Relaxed structures from a DFT study of C on P's site at the In core of the 30° Shockley partial in InP (F-43m)

They can include metastable forms and reference structures, such as a clean host or a free molecule. Learned potentials proposed many of the starting structures, and made any amorphous part.

The defect in the dipole's cell (CIn288P287, charge +1), relaxed in r2SCAN:
576
Lattice="22.3452 -20.4671 0.9988 21.172 20.4671 -0.9253 0 0 16.707" pbc="T T T"
P 13.003 9.799 -0.405
P 27.515 9.771 -0.251
In 15.43 10.642 -0.281
In 29.91 10.635 -0.341
P 15.458 13.207 -0.265
P 17.896 6.39 -0.224
P 25.146 6.369 -0.186
In 20.316 7.227 -0.185
In 27.55 7.216 -0.24
P 20.285 9.784 -0.207
In 22.699 10.627 -0.199
P 22.699 13.184 -0.166
In 17.885 14.046 -0.182
In 25.105 14.033 -0.198
P 22.816 2.965 -0.097
In 17.972 3.838 -0.148
In 25.221 3.813 -0.12
P 17.955 16.607 -0.098
P 25.129 16.589 -0.119
In 20.38 17.471 -0.069
In 15.864 0.445 0.04
In 22.956 0.412 0.038
P 13.525 -0.477 0.143
In 20.705 -2.982 0.175
In 27.986 -2.976 0.239
P 32.942 -3.681 0.315
In 13.55 -3.032 0.295
P 30.53 -7.215 0.394
In 11.177 -6.567 0.484
In 32.934 -6.268 0.466
P 11.227 -4.051 0.495
P 8.739 -7.29 0.619
In 6.346 -3.008 0.737
In 35.378 -2.927 0.831
P 6.389 -0.443 0.869
In 4.055 0.469 0.986
P 42.92 -0.433 1.077
In 40.519 0.429 1.128
P 35.582 -0.383 1.23
P 4.406 3.003 1.242
In 6.859 3.836 1.304
P 6.921 6.393 1.421
In 35.915 3.896 1.513
P 9.974 -0.636 1.633
P 35.971 6.443 1.557
In 9.359 7.212 1.617
P 11.893 2.925 1.72
P 33.513 3.133 1.697
In 31.137 7.292 1.719
P 31.131 9.835 1.736
In 11.788 10.691 1.658
In 14.304 3.83 1.848
P 14.244 6.388 1.766
P 28.77 6.358 1.832
P 16.651 9.792 1.817
In 26.314 10.622 1.846
In 28.84 3.789 1.887
P 21.528 6.377 1.911
In 16.669 7.233 1.852
In 23.94 7.22 1.903
P 23.905 9.777 1.887
In 19.073 10.634 1.879
P 19.089 13.194 1.909
P 26.306 13.179 1.877
In 21.505 14.045 1.93
P 31.242 -0.453 1.966
P 19.19 2.978 1.962
P 26.435 2.964 1.972
In 21.604 3.821 1.982
P 21.561 16.604 2.016
In 23.975 17.467 1.995
P 24.201 -0.44 2.123
In 12.245 0.413 2.145
In 19.361 0.429 2.145
In 26.607 0.412 2.085
In 21.931 -16.618 2.24
P 16.957 -0.422 2.191
P 19.519 -17.483 2.283
P 22.003 -14.061 2.33
In 24.421 -13.209 2.339
In 21.998 -6.389 2.341
P 21.931 -3.834 2.268
In 17.106 -2.975 2.302
In 24.344 -2.991 2.278
In 33.476 0.659 2.322
In 17.202 -13.184 2.395
P 24.444 -10.651 2.372
P 17.203 -10.633 2.425
In 19.613 -9.788 2.375
In 26.866 -9.805 2.418
P 19.585 -7.233 2.359
P 26.857 -7.247 2.388
In 14.754 -6.399 2.448
P 14.711 -3.843 2.41
P 29.236 -3.834 2.357
In 31.659 -2.943 2.382
In 29.276 -6.389 2.461
In 9.962 -3.102 2.477
P 31.726 -10.679 2.561
In 12.375 -9.814 2.568
P 12.358 -7.265 2.609
P 34.15 -7.195 2.583
In 7.534 -6.44 2.717
In 36.587 -6.394 2.813
P 7.559 -3.887 2.776
In 7.818 0.43 2.802
P 36.648 -3.831 2.89
In 39.096 -3.007 2.997
P 2.96 -0.439 3.089
In 0.571 0.436 3.136
P 39.351 -0.456 3.213
In 36.966 0.388 3.295
P 8.133 2.93 3.377
P 37.096 2.966 3.557
In 10.591 3.728 3.746
P 10.582 6.313 3.729
In 34.775 7.28 3.661
In 32.38 3.991 3.821
P 32.35 6.517 3.805
In 12.998 7.221 3.834
P 12.999 9.797 3.767
In 29.925 10.657 3.838
In 27.565 7.22 3.923
P 27.53 9.778 3.922
In 15.427 10.637 3.896
P 15.452 13.201 3.91
P 15.529 2.976 3.975
P 30.045 2.964 3.984
In 17.958 3.822 4.034
P 17.889 6.38 3.955
P 25.159 6.374 3.99
In 20.309 7.224 3.993
P 20.285 9.784 3.97
In 22.701 10.633 3.977
P 22.712 13.194 4.01
In 17.878 14.04 3.999
In 25.123 14.049 3.979
In 30.136 0.388 4.127
P 22.828 2.969 4.078
In 25.231 3.817 4.055
P 17.941 16.599 4.09
P 25.186 16.612 4.058
In 20.363 17.462 4.114
P 27.75 -0.455 4.225
P 20.604 -0.432 4.22
In 15.669 0.431 4.242
In 23.004 0.418 4.208
P 23.126 -17.475 4.325
In 25.549 -16.612 4.335
In 18.317 -16.619 4.382
P 25.627 -14.055 4.431
In 20.801 -13.203 4.425
P 23.209 -7.24 4.438
P 18.323 -3.834 4.384
P 25.568 -3.846 4.384
In 20.726 -2.984 4.353
In 27.988 -3.001 4.421
P 13.227 -0.431 4.371
P 18.391 -14.06 4.467
In 28.053 -13.209 4.501
P 20.814 -10.645 4.461
P 28.09 -10.646 4.518
In 16.005 -9.79 4.524
In 23.229 -9.797 4.457
P 15.978 -7.24 4.519
In 18.382 -6.387 4.45
In 25.629 -6.402 4.465
P 32.985 -3.726 4.539
In 13.477 -2.982 4.476
P 13.605 -10.648 4.621
In 30.517 -9.796 4.63
P 30.531 -7.222 4.567
In 11.114 -6.356 4.671
In 32.948 -6.313 4.655
P 11.059 -3.765 4.688
P 8.734 -7.257 4.798
In 6.431 -3.001 4.906
In 35.45 -2.979 4.993
P 6.724 -0.439 4.996
In 4.276 0.427 5.132
In 33.586 0.656 5.133
P 42.883 -0.445 5.275
In 40.503 0.433 5.336
P 35.836 -0.47 5.432
P 4.439 2.981 5.408
In 6.88 3.816 5.462
P 6.93 6.379 5.585
In 35.957 3.912 5.659
P 35.984 6.454 5.734
In 9.361 7.207 5.787
In 11.791 10.673 5.839
P 11.841 2.891 5.927
P 33.577 3.104 5.878
P 14.226 6.369 5.947
In 31.141 7.299 5.91
P 31.132 9.839 5.919
In 14.273 3.803 6.036
P 28.766 6.382 6.017
In 16.656 7.221 6.029
P 16.644 9.784 5.995
In 26.314 10.611 6.02
P 19.197 2.979 6.135
In 28.826 3.823 6.054
P 21.531 6.376 6.085
In 23.943 7.218 6.076
P 23.905 9.774 6.062
In 19.067 10.629 6.055
P 19.087 13.19 6.086
P 26.3 13.167 6.058
In 21.505 14.044 6.104
P 31.483 -0.372 6.246
P 26.434 2.965 6.155
In 21.61 3.821 6.155
P 21.565 16.604 6.188
In 23.978 17.477 6.155
P 16.981 -0.43 6.288
P 24.184 -0.442 6.329
In 19.38 0.429 6.281
In 26.58 0.414 6.311
In 21.926 -16.612 6.419
P 19.514 -17.478 6.458
P 22.002 -14.055 6.508
In 24.417 -13.197 6.517
P 24.446 -10.64 6.548
P 19.586 -7.23 6.544
In 21.999 -6.388 6.523
P 14.713 -3.851 6.536
P 21.934 -3.833 6.455
P 29.26 -3.819 6.535
In 17.105 -2.982 6.458
In 24.349 -2.994 6.46
In 17.216 -13.178 6.568
P 17.207 -10.627 6.609
In 19.617 -9.784 6.555
In 26.869 -9.796 6.598
P 26.866 -7.236 6.565
In 14.76 -6.405 6.605
In 29.291 -6.383 6.636
In 31.675 -2.91 6.561
In 12.105 0.406 6.565
P 31.725 -10.685 6.737
In 12.376 -9.816 6.7
P 12.361 -7.27 6.698
P 34.156 -7.217 6.774
In 7.527 -6.455 6.909
In 9.926 -3.101 6.917
In 36.594 -6.419 7.001
P 7.527 -3.907 6.997
P 36.656 -3.857 7.089
In 39.095 -3.006 7.189
P 2.987 -0.427 7.19
In 7.677 0.447 7.228
In 0.589 0.436 7.277
P 39.345 -0.453 7.435
In 36.985 0.465 7.498
P 8.088 2.966 7.579
P 9.93 -0.627 7.741
P 37.116 3.01 7.734
In 34.771 7.3 7.829
In 10.56 3.748 7.943
P 10.573 6.327 7.909
In 32.364 3.929 7.951
P 32.364 6.469 7.978
In 12.993 7.225 8.015
P 12.998 9.8 7.954
In 29.911 10.633 8.023
P 15.556 2.981 8.146
P 17.894 6.392 8.129
In 27.555 7.208 8.115
P 20.283 9.784 8.146
P 27.517 9.765 8.105
In 15.43 10.633 8.078
P 15.457 13.198 8.101
P 30.019 2.995 8.169
In 17.971 3.84 8.203
In 25.224 3.815 8.237
P 25.149 6.369 8.17
In 20.314 7.228 8.166
In 22.698 10.627 8.152
P 22.698 13.184 8.187
In 17.884 14.042 8.179
In 25.105 14.031 8.153
P 25.128 16.588 8.235
In 30.21 0.451 8.318
P 22.82 2.966 8.258
P 17.954 16.604 8.273
In 20.382 17.469 8.294
P 20.561 -0.426 8.407
P 27.83 -0.443 8.402
In 15.863 0.447 8.391
In 22.973 0.414 8.405
P 23.132 -17.475 8.496
In 25.558 -16.614 8.497
In 20.709 -2.979 8.529
P 13.524 -0.477 8.495
In 18.35 -16.607 8.567
P 18.4 -14.051 8.646
P 25.629 -14.057 8.599
In 20.809 -13.197 8.606
P 20.822 -10.64 8.639
In 23.237 -9.792 8.637
P 23.22 -7.235 8.615
In 18.368 -6.381 8.629
In 25.638 -6.393 8.642
P 18.3 -3.825 8.562
P 25.587 -3.835 8.562
In 13.549 -3.032 8.648
In 28.01 -2.996 8.604
In 28.059 -13.222 8.669
P 28.089 -10.656 8.693
In 15.991 -9.784 8.701
P 15.959 -7.229 8.7
P 30.523 -7.229 8.748
P 32.962 -3.75 8.716
P 13.578 -10.617 8.798
In 30.514 -9.804 8.808
In 11.177 -6.567 8.839
In 32.942 -6.338 8.839
P 11.227 -4.051 8.849
P 8.739 -7.292 8.978
In 6.345 -3.007 9.091
In 35.409 -3.017 9.163
P 6.389 -0.443 9.225
In 4.054 0.469 9.345
P 35.71 -0.455 9.538
P 42.93 -0.437 9.459
In 40.534 0.43 9.532
P 4.405 3.004 9.597
In 6.859 3.835 9.659
In 35.979 3.924 9.838
P 6.92 6.392 9.776
P 35.977 6.459 9.902
P 9.974 -0.636 9.985
In 33.54 0.663 9.973
In 9.359 7.209 9.973
In 11.787 10.685 10.026
P 11.893 2.925 10.073
P 33.562 3.15 10.071
P 14.243 6.389 10.12
In 31.148 7.268 10.083
P 31.136 9.815 10.097
In 14.303 3.831 10.201
P 28.768 6.367 10.204
In 16.669 7.232 10.208
P 16.651 9.791 10.177
P 23.903 9.778 10.239
In 19.073 10.632 10.234
In 26.311 10.624 10.196
P 26.305 13.18 10.228
P 19.186 2.978 10.313
P 26.431 2.962 10.335
In 21.6 3.823 10.333
In 28.825 3.806 10.278
P 21.525 6.378 10.262
In 23.936 7.222 10.255
P 19.09 13.192 10.267
In 21.506 14.042 10.285
P 21.564 16.601 10.375
In 23.977 17.466 10.35
P 16.952 -0.423 10.542
P 24.225 -0.435 10.494
P 31.376 -0.415 10.532
In 12.244 0.413 10.498
In 19.355 0.429 10.494
In 26.638 0.415 10.494
P 19.526 -17.479 10.646
In 21.94 -16.615 10.6
P 21.936 -3.831 10.621
In 24.35 -2.988 10.632
P 22.005 -14.058 10.688
In 17.215 -13.178 10.744
In 24.424 -13.205 10.694
P 24.448 -10.646 10.727
In 19.616 -9.784 10.728
P 19.588 -7.23 10.713
P 26.864 -7.238 10.743
In 22.002 -6.386 10.696
P 29.256 -3.818 10.727
In 17.104 -2.977 10.655
P 17.206 -10.629 10.778
In 26.87 -9.799 10.773
In 14.753 -6.402 10.802
In 29.285 -6.382 10.817
P 14.71 -3.845 10.763
In 9.962 -3.101 10.831
In 31.693 -2.97 10.773
P 31.724 -10.68 10.92
In 12.374 -9.819 10.922
P 12.357 -7.271 10.964
P 34.144 -7.199 10.973
In 7.532 -6.437 11.071
P 7.559 -3.886 11.129
In 36.585 -6.404 11.18
In 7.822 0.431 11.155
P 36.634 -3.835 11.269
In 39.081 -3.008 11.361
P 2.965 -0.44 11.452
In 0.578 0.437 11.509
P 39.262 -0.443 11.589
In 36.888 0.467 11.687
P 8.135 2.931 11.731
P 37.096 3.01 11.922
In 34.773 7.259 12.018
In 10.593 3.729 12.101
P 10.584 6.313 12.084
P 13.002 9.796 12.129
In 32.31 3.908 12.203
P 32.36 6.444 12.16
In 13 7.22 12.19
In 29.923 10.657 12.188
P 15.528 2.975 12.327
P 17.888 6.378 12.308
P 25.15 6.377 12.342
In 20.308 7.223 12.346
In 27.551 7.234 12.283
P 20.286 9.782 12.324
P 27.524 9.789 12.276
In 15.428 10.641 12.255
In 22.701 10.632 12.331
P 15.451 13.207 12.277
In 25.125 14.049 12.331
P 30.004 2.9 12.369
P 22.818 2.969 12.428
In 17.956 3.82 12.386
In 25.219 3.821 12.414
P 22.714 13.192 12.364
In 17.878 14.043 12.354
P 17.936 16.605 12.447
P 25.19 16.612 12.411
In 20.361 17.463 12.469
P 20.592 -0.436 12.568
P 27.841 -0.447 12.609
In 15.665 0.429 12.593
In 22.987 0.418 12.556
P 23.129 -17.473 12.686
In 18.34 -16.609 12.746
In 25.552 -16.609 12.692
P 18.32 -3.839 12.736
P 25.569 -3.842 12.737
In 20.723 -2.988 12.704
P 13.224 -0.432 12.723
P 18.388 -14.053 12.825
P 25.628 -14.053 12.787
In 20.802 -13.199 12.782
P 20.815 -10.642 12.816
In 23.231 -9.794 12.812
P 23.213 -7.237 12.792
In 18.378 -6.393 12.804
In 25.634 -6.397 12.822
In 13.477 -2.983 12.83
In 27.985 -2.998 12.798
In 30.269 0.339 12.806
In 28.053 -13.205 12.856
P 28.089 -10.642 12.873
In 15.999 -9.8 12.879
P 15.974 -7.249 12.872
P 30.523 -7.217 12.928
P 13.598 -10.667 12.975
In 30.515 -9.792 12.988
In 11.114 -6.358 13.024
In 32.928 -6.293 13.039
P 11.058 -3.766 13.041
P 32.936 -3.7 12.952
P 8.733 -7.258 13.15
In 6.434 -2.999 13.259
P 6.733 -0.439 13.35
In 35.396 -2.973 13.353
In 4.287 0.428 13.487
P 42.85 -0.441 13.629
P 35.565 -0.408 13.734
In 40.461 0.434 13.698
P 4.444 2.983 13.763
In 6.884 3.819 13.816
P 6.933 6.382 13.938
In 35.937 3.885 14.044
P 35.96 6.43 14.098
In 9.364 7.211 14.141
In 11.791 10.684 14.196
In 33.276 0.534 14.326
P 11.843 2.89 14.281
P 33.537 3.055 14.263
P 14.229 6.366 14.302
In 31.138 7.286 14.251
P 16.648 9.783 14.349
P 31.131 9.829 14.262
In 14.276 3.8 14.391
In 28.807 3.837 14.425
P 21.528 6.375 14.439
P 28.756 6.39 14.365
In 16.658 7.22 14.383
In 23.939 7.22 14.431
P 23.903 9.775 14.416
In 19.07 10.629 14.408
In 26.31 10.617 14.374
P 19.091 13.19 14.437
P 26.3 13.172 14.412
P 19.193 2.977 14.488
P 26.419 2.959 14.502
In 21.605 3.82 14.509
In 21.508 14.043 14.456
P 21.569 16.604 14.537
In 23.981 17.476 14.506
P 16.974 -0.433 14.64
C 31.369 -0.415 14.64
In 19.371 0.427 14.631
P 24.164 -0.447 14.666
In 26.559 0.4 14.653
P 19.511 -17.479 14.823
In 21.926 -16.61 14.778
P 21.926 -3.839 14.807
In 17.104 -2.985 14.811
In 24.339 -2.997 14.813
P 22.001 -14.053 14.864
In 17.198 -13.193 14.928
In 24.418 -13.192 14.872
P 24.451 -10.634 14.902
In 19.608 -9.792 14.91
P 19.58 -7.237 14.897
P 26.88 -7.219 14.92
In 21.993 -6.394 14.877
P 14.711 -3.855 14.889
P 29.277 -3.777 14.896
In 31.616 -2.631 14.894
In 12.106 0.406 14.92
P 17.197 -10.64 14.964
In 26.875 -9.782 14.953
In 14.758 -6.409 14.958
In 29.305 -6.344 14.998
P 31.727 -10.68 15.091
In 12.374 -9.824 15.054
P 12.36 -7.277 15.051
P 34.154 -7.205 15.134
In 7.527 -6.453 15.26
In 9.927 -3.1 15.271
In 36.584 -6.382 15.355
P 7.528 -3.905 15.35
P 36.624 -3.815 15.452
In 39.071 -2.998 15.538
P 2.988 -0.426 15.536
In 0.59 0.437 15.617
In 7.681 0.448 15.582
P 39.233 -0.436 15.764
In 36.84 0.457 15.873
P 8.091 2.967 15.933
P 9.933 -0.627 16.096
P 37.09 3.001 16.11
In 34.76 7.293 16.2
In 10.562 3.749 16.297
In 32.316 3.941 16.343
P 10.575 6.328 16.262
P 32.349 6.478 16.325
In 30.26 0.351 16.42
In 12.996 7.224 16.367
P 30.004 2.932 16.482
P 15.558 2.979 16.501
P 27.824 -0.431 16.713
P 23.136 -17.475 16.848
In 25.561 -16.612 16.849
P 20.548 -0.43 16.755
In 18.324 -16.613 16.924
P 18.297 -3.829 16.915
P 25.573 -3.84 16.914
P 18.388 -14.056 17.003
P 25.632 -14.055 16.951
In 20.799 -13.202 16.96
In 28.061 -13.217 17.021
P 28.093 -10.65 17.045
P 20.817 -10.645 16.992
In 23.232 -9.796 16.989
P 23.216 -7.24 16.968
In 18.365 -6.385 16.983
In 25.634 -6.395 16.995
In 15.986 -9.788 17.057
P 15.956 -7.233 17.053
P 13.575 -10.622 17.153
In 30.518 -9.79 17.159
